{"compound": "aminated monoclinic HfO2(001) with 3.8 × 10¹⁴ cm⁻² bridging NH2 and 3.8 × 10¹⁴ cm⁻² bridging OH", "system": "surface O atom (bonded to 2 Hf, and to Hf of the adsorbate; accepting an H bond from O; 0.4 Å below the adsorbate-free surface's top heavy atom) beside intact adsorbed HfCl4, coverage 0.95 per nm²", "method": "PBEsol ΔSCF on r2SCAN+rVV10 geometries", "remark": "its lab check passed, but had no case like this; the surface is metastable, as it has a lower form", "core-level O 1s binding energy (from the vacuum level of the adsorbate-free surface, calibrated to one measured line) [eV]": 535.15, "core-level O 1s binding-energy shift (relative to the substrate's own line) [eV]": 0.34}
{"compound": "non-crystalline InGaZnO4 formed by cooling at 3 kelvin per picosecond", "system": "H atom (of a hydroxyl; nearest O at 0.967 and 2.08 Å; its O has Zn at 2.00 Å (which has 3 O), In at 2.08 Å (6 O)) at interstitial H (charge -1; as a hydroxyl; nearest metals Zn at 2.5 Å, In at 2.5 Å, Zn at 2.5 Å, In at 2.6 Å and Zn at 2.6 Å)", "method": "LAK on r2SCAN geometries", "remark": "such values missed their lab check, which had only other elements; a learned potential made the glass; it may ionize in a larger cell; metals trap two of the electrons, and in HSE06 such forms are almost never as stable as charge +1; includes a lasting rearrangement of the glass", "quadrupole coupling C_Q of ²H [MHz]": 0.288, "field-gradient asymmetry η": 0.08}
{"compound": "amorphous In-Ga-Zn oxide (In:Ga:Zn = 10:1:1)", "system": "In atom (bonded to 5 O; 2.86 Å from the defect) at interstitial H (charge -1; as a hydroxyl; nearest metals Ga at 2.5 Å, In at 2.7 Å, In at 2.9 Å, In at 2.9 Å and In at 2.9 Å)", "method": "DFT-r2SCAN", "remark": "such values missed their lab check, which had only other elements; a learned potential made the glass; metals trap two of the electrons, and in HSE06 such forms are almost never as stable as charge +1", "quadrupole coupling C_Q of ¹¹⁵In [MHz]": 186, "field-gradient asymmetry η": 0.73}
{"compound": "monoclinic ZrO2", "space_group": "P21/c", "system": "N on O's site next to Y on Zr's site, charge +3, spin 1/2, on the O site with 3 Zr at a mean 2.09 Å, about C1 symmetry, nucleus: Zr with 6 O at 2.07 to 2.20 Å and 1 N at 2.42 Å, 2.42 Å from the atom with the most spin", "method": "DD-PBE0 on HSE06 geometries", "quadrupole coupling eQVzz/h of ⁹¹Zr [MHz]": -48.3, "net spin on the atom (in its Voronoi cell) [electrons]": -0.004}